Calculated properties

a-MoO3 with 4.1 OH/nm² (Mo native oxide model), bis(ethylcyclopentadienyl)ruthenium adsorbed on a full inhibitor layer of bis(dimethylamino)dimethylsilane (bound by SiMe2(NMe2)2 + H* → SiC4H12N* + C2H7N; 2.0 per nm²), less one molecule per cell,, 1.46 nm² periodic slab model by transition-state theory on r²SCAN+rVV10 (remark: not checked against measurements; one patch of a glass that a learned potential made; the adsorbed precursor is ionized, so this holds only at about one per cell; with estimated vibrations) → Arrhenius activation energy for molecular desorption (250 °C) 0.91 eV, log10 A (s⁻¹), molecular desorption, 250 °C 18.2, log10 of the molecular desorption rate constant in s⁻¹ at 150 °C 7.4, log10 of the molecular desorption rate constant in s⁻¹ at 250 °C 9.5, log10 of the molecular desorption rate constant in s⁻¹ at 350 °C 10.9
bare (0001) face of cobalt, reaction C2H3O2* + H2 → AcOH + H* at a full inhibitor layer of acetic acid (bound by AcOH → C2H3O2* + ½ H2; 6.8 per nm²), 1.47 nm² slab cell, gas phase at 10 Pa by transition-state theory on r²SCAN+rVV10 (remark: this method missed its lab check on layers' densities and losses; includes a rearrangement of the surface) → Arrhenius activation energy E_a with the adsorbed state as initial state, T = 250 °C 0.16 eV, log10 of the frequency factor for reaction of the adsorbed molecule in s⁻¹ at 250 °C 13.1, log k (base 10, k in s⁻¹) for the surface reaction from the adsorbed state at 250 °C 11.6
amorphous InGaZnO4 with 6.9 OH per 100 Å² of surface, reaction O-H* + HfCp(NMe2)3 → O-Hf(C5H5)(NMe2)2* + HNMe2 (HfCp(NMe2)3 = (cyclopentadienyl)tris(dimethylamido)hafnium), 1.16 nm² periodic slab model by HSE06-D3(BJ)//r²SCAN+rVV10 (remark: not checked against measurements; one patch of a glass that a learned potential made; the slab has a lower form) → energy of the adsorbed products relative to the separated reactants -2.33 eV, energy of the separated products relative to the separated reactants -1.82 eV, gaseous product desorption energy 0.50 eV
amorphous Ta2O5 with 4.7 OH per nm², carrying the product of O-H* + Mo(NMe2)4 → O-Mo(NMe2)3* + HNMe2 (with further changes of bonds), reaction Mo(NMe2)2(NMe2·H)* + H2 → MoH(NMe2)(NMe2·H)* + HNMe2, 1.27 nm² slab cell, gas phase at 10 Pa by transition-state theory on rev-vdW-DF2//r²SCAN+rVV10 (remark: not checked against measurements; one patch of a glass that a learned potential made; the precursor's own reaction is doubtful; the slab has a lower form) → Arrhenius activation energy E_a with the adsorbed state as initial state, T = 250 °C 0.97 eV, log k (base 10, k in s⁻¹) for the surface reaction from the adsorbed state at 250 °C 1.8, log k_b (base 10, backward reaction, s⁻¹) at 250 °C 7.0, E_a,des of the gaseous product at 250 °C (Arrhenius) 0.53 eV, log10[k_des(product) (s⁻¹)] at 250 °C 12.4, log10 of the reaction probability at 250 °C -11.2
amorphous Al2O3 with 7.2 F per nm², reaction [C6H6N]H* + Ru(EtCp)2 → [C6H6N]Ru(EtCp)* + EtCpH (Ru(EtCp)2 = bis(ethylcyclopentadienyl)ruthenium) at a full inhibitor layer of aniline (bound by aniline → aniline*; 0.9 per nm²), 1.11 nm² cell by HSE06-D3(BJ)//r²SCAN+rVV10 (remark: not checked against measurements; one patch of a glass that a learned potential made; the slab has a lower form) → energy of the adsorbed products relative to the separated reactants 0.76 eV
amorphous SiO2 with 4.1 OH per 100 Å² of surface, reaction O-H* + GaCl3 → O-GaCl2* + HCl at a full inhibitor layer of (dimethylamino)trimethylsilane (bound by SiMe3(NMe2) + H* → SiC3H9* + C2H7N; 2.8 per nm²), less one molecule per cell,, 1.45 nm² slab cell, gas phase at 10 Pa by transition-state theory on ωB97M-V//r²SCAN+rVV10 (remark: not checked against measurements; one patch of a glass that a learned potential made; the slab has a lower form; with estimated vibrations) → log10(net TOF / s⁻¹) at 150 °C, without competing reactions 1.9, log10(net TOF / s⁻¹) at 250 °C, without competing reactions 1.6, log10(net TOF / s⁻¹) at 350 °C, without competing reactions 1.2
bare Cu(100), reaction C4H9S* → C4H8 + SH* at a full inhibitor layer of butanethiol (bound by BuSH → C4H9S* + ½ H2; 5.9 per nm²), 1.01 nm² cell by r²SCAN+rVV10 → H-S distance of the bond formed in the reaction, in the product geometry 1.35 Å
AlN(0001), with NH2 on three in four of the top Al atoms and NH3 on the rest, carrying the product of Ru(PhEt)(Et-chd) → Ru(PhEt)* + Et-chd, H2 adsorbed, 1.00 nm² periodic slab model by transition-state theory on optB88-vdW//r²SCAN+rVV10 (remark: not checked against measurements; includes a rearrangement of the surface; the polar slab has an unscreened field; the precursor's own reaction is doubtful) → Arrhenius activation energy for molecular desorption (250 °C) 0.05 eV, log10 of the molecular desorption rate constant in s⁻¹ at 150 °C 11.6, log10 of the molecular desorption rate constant in s⁻¹ at 250 °C 11.7, log10 of the molecular desorption rate constant in s⁻¹ at 350 °C 11.8, log10 of the molecular desorption rate constant in s⁻¹ at 450 °C 11.8
bare (0001) face of ruthenium, reaction [C4H6O2]H* + RuO4 → [C4H6O2]ORuO2(OH)* at a full inhibitor layer of butanoic acid (bound by nPrCOOH → C4H7O2* + ½ H2; 6.3 per nm²), less one molecule per cell,, 1.57 nm² periodic slab model by rev-vdW-DF2//r²SCAN+rVV10 (remark: not checked against measurements; an unconfirmed saddle) → transition-state energy relative to the separated reactants 0.68 eV
bare (111) face of platinum, reaction C2H3O2* → C2H2O + HO* at a full inhibitor layer of acetic acid (bound by AcOH → C2H3O2* + ½ H2; 7.2 per nm²), 1.67 nm² periodic slab model by r²SCAN+rVV10 (remark: the saddle may be that of another motion) → d_TS(C–O) of the bond cleaved in the reaction 2.86 Å, lower bound on the magnitude of the imaginary vibrational frequency at the transition state 472 cm^-1
amorphous HfO2 with 6.7 OH per nm², carrying the product of O-H* + Ru(dmpd)2 → O-Ru(dmpd)* + Hdmpd, H2 adsorbed, 1.19 nm² cell by transition-state theory on HSE06-D3(BJ)//r²SCAN+rVV10 (remark: not checked against measurements; one patch of a glass that a learned potential made; the precursor's own reaction is doubtful) → Arrhenius activation energy for molecular desorption (250 °C) 0.27 eV, log10 of the molecular desorption rate constant in s⁻¹ at 150 °C 12.2, log10 of the molecular desorption rate constant in s⁻¹ at 250 °C 12.9
bare Mo(110) versus α-cristobalite SiO2(101) with 4.9 Si-H per nm², initial uptake of bis(ethylbenzene)molybdenum with no inhibitor, p_precursor = 10 Pa by transition-state theory on optB88-vdW//r²SCAN+rVV10 (no better than guessing on published processes) (remark: r2SCAN+rVV10 missed its lab check on sticking probabilities; first steps on ideal surfaces, not a film's selectivity; the limits are for a further step that takes 1 s or no time; this approach missed its lab check on selectivity; uptake on H-terminated cristobalite is rough; uptake on Mo(110) may be too high) → lower limit of log10 of the uptake rate on Mo(110) over that on H-terminated cristobalite at 150 °C 15.7, lower limit of log10 of the uptake rate on Mo(110) over that on H-terminated cristobalite at 250 °C 13.5, lower limit of log10 of the uptake rate on Mo(110) over that on H-terminated cristobalite at 350 °C 12.0, log10 uptake-rate ratio Mo(110) / H-terminated cristobalite, upper limit, at 150 °C 24.6, log10 uptake-rate ratio Mo(110) / H-terminated cristobalite, upper limit, at 250 °C 21.1, log10 uptake-rate ratio Mo(110) / H-terminated cristobalite, upper limit, at 350 °C 18.3
bare (111) face of iridium, reaction Ru(EtCp)2 → Ru(EtCp)* + EtCp* (Ru(EtCp)2 = bis(ethylcyclopentadienyl)ruthenium) at a full inhibitor layer of (dimethylamino)trimethylsilane (bound by SiMe3(NMe2) → SiC5H14N* + ½ H2; 1.9 per nm²), less one molecule per cell,, 1.59 nm² periodic slab model by rev-vdW-DF2//r²SCAN+rVV10 (remark: not checked against measurements; from a constrained structure, not a true saddle) → transition-state energy relative to the separated reactants -0.73 eV, reaction barrier from the adsorbed state 0.39 eV, TS energy on the inhibited surface relative to that on the uninhibited surface, each at its best site 1.18 eV
amorphous WO3 with an OH density of 4.1 nm⁻², as a model of native W oxide, reaction C5H13O3Si* + H* → C5H14O3Si at a full inhibitor layer of trimethoxy(propyl)silane (bound by Si(nPr)(OMe)3 + H* → SiC5H13O2* + CH4O; 2.0 per nm²), 1.46 nm² periodic slab model by transition-state theory on optB88-vdW//r²SCAN+rVV10 (remark: r2SCAN+rVV10 missed its lab check on layers' densities and losses; one patch of a glass that a learned potential made; other bonds change too; the reference surface relaxed to a lower form) → E_a,des of the gaseous product at 250 °C (Arrhenius) 1.91 eV, log10[k_des(product) (s⁻¹)] at 250 °C 2.0
bare Mo(110), reaction CH3O3S* + H2 → MeSO3H + H* at a full inhibitor layer of methanesulfonic acid (bound by MeSO3H → CH3SO3* + ½ H2; 5.9 per nm²), 1.54 nm² cell by r²SCAN+rVV10 (remark: this method missed its lab check on layers' densities and losses) → energy of the adsorbed products relative to the separated reactants 0.12 eV, energy of the separated products relative to the separated reactants 1.43 eV, gaseous product desorption energy 1.31 eV
OH-terminated wz-CoO(0001), 5.7 bridge-bonded OH per nm², a model for cobalt's native oxide, reaction Ru(tmm)(CO)3 → C7H5O3Ru* + H* (by C-H scission, and then H2O leaves to the gas; Ru(tmm)(CO)3 = tricarbonyl(trimethylenemethane)ruthenium) at a full inhibitor layer of butylphosphonic acid (bound by BuPO3H2 → PC4H10O3* + H*; 2.8 per nm²), less one molecule per cell,, 1.40 nm² slab cell, gas phase at 10 Pa by transition-state theory on optB88-vdW//r²SCAN+rVV10 (remark: not checked against measurements; from a constrained structure, not a true saddle; the highest top is that of the by-product's leaving; the true top may be higher; this method nearly closes the oxide's gap; with estimated vibrations) → log10(net TOF / s⁻¹) at 150 °C, without competing reactions -10.5, log10(net TOF / s⁻¹) at 250 °C, without competing reactions -8.6, log10(net TOF / s⁻¹) at 350 °C, without competing reactions -7.3